First-principles data

SevenNet-l3i5 (machine-learned potential) predicts that Ba3LaY3O9 in R3 (remark: doubtful: the cell and its end members may not have kept one structure) has an excess enthalpy over a mechanical mixture of R3 Ba3Y4O9 and R3 Ba3La4O9 of 6.305 meV per atom.